compound & system & method & remark & result \\
\hline
gas-phase dissociative ionization e⁻ + MoCpMe(CO)3 → MoMe(CO)3 + Cp⁺ + 2 e⁻ & - & PBE0-D3(BJ)//ωB97X-D3(BJ) & not checked against measurements & thermochemical threshold at 0 K 12.27 eV \\
4H-silicon carbide & oxygen interstitial neighboring a phosphorus dopant on a silicon site (Oᵢ–P_Si), 4H structure, charge state +1, defect point group C1 & r²SCAN & the defect has a further local mode, which wasn't calculated & O–C bond length at the defect 1.396 Å; mean P–C distance (defect P to 4 C neighbours) 1.801 Å; total spin magnetic moment 0 μ_B \\